DFT results

We ran HSE06 on Sc₂Pd₂Sn(1 0 0) [#127] (d_slab = 15.0 Å) and found that its density of states within about 0.2 eV of the Fermi level is 0.375 states/eV per atom. When Co₈Fe₅RuNi₂ [#42] is calculated with HSE06, the net moment is 2.1 μB per atom. We ran r2SCAN+rVV10 on Ba₂IrO₃(1 0 0) [#71] (d_slab = 7.7 Å) and found that its work function is 3.1 eV. When a neutral vacancy on the Te sublattice (VTe) (next to 2 Cd, 1 Hg and 1 Zn) in Cd₃HgZn₂Te₆ [#6] (24 atoms per supercell, pure elements as reference) is calculated with r2SCAN+rVV10 (remark: doubtful: it includes the strain energy of another functional's geometry), the defect formation energy is 2.1 eV. We ran PBEsol on a neutral vacancy on the Zr sublattice (VZr) (site 3 of 3) in Hf₃Zr₃C₂N₄ [#156] (calculated in a cell of 36 atoms) and found that its density of states within about 0.4 eV of the Fermi level is 0.238 states/eV per atom. We ran r2SCAN+SOC on P substituting for C in Hf2PbC [P63/mmc] (1 in 8) (remark: doubtful: it includes the strain energy of another functional's geometry) and found that its substitution energy is 0.5 eV. When a neutral S interstitial in Y5S7 [C2/m] (36-atom cell, S-rich) is calculated with HSE06 (remark: doubtful: it includes the strain energy of another functional's geometry), the defect formation energy is -0.8 eV. When SrAgAl₂Si [#44] is calculated with HSE12s, the density of states within about 0.2 eV of the Fermi level is 0.197 states/eV per atom. When neutral Se on the P site (SeP) in La₈P₃Se₅ [#166] (32 atoms per supercell, pure elements as reference) is calculated with PET-MAD-S 1.6 (machine-learned potential), the defect formation energy is -0.6 eV. When neutral S on the Se site (SSe) (site 1 of 7) in ZrSn₃SSe₇ [#1] (24 atoms per supercell, pure elements as reference) is calculated with N12 (remark: doubtful: it includes the strain energy of another functional's geometry), the defect formation energy is -0.2 eV. We ran rev-vdW-DF2 on Pt2SeS3 [P-3m1] and found that its computed band gap is 0.0 eV. When Fe₂Pd₈Ag(1 0 0) [#12] (d_slab = 13.2 Å) is calculated with PBEsol, the density of states within about 0.2 eV of the Fermi level is 0.784 states/eV per atom and the spin polarisation near the Fermi level is -38.27 %. We ran HSE12s on Au₈Sn [#139] and found that its density of states within about 0.4 eV of the Fermi level is 0.245 states/eV per atom. When Nb5Pt4Cu [P4/mmm] is calculated with r²SCAN, the lattice constant a is 2.798 Å and the lattice constant c is 20.32 Å. When SiGe₅O₁₂ [#8] is calculated with r²SCAN, the mean distance from Si to its 4 nearest neighbours is 1.619 Å and the mean distance from Ge to its 4 nearest neighbours is 1.736 Å. We ran PBEsol on LiFePb₂O₆ [#15] (remark: not the ground state) and found that its energy of formation is -1.1 eV per atom.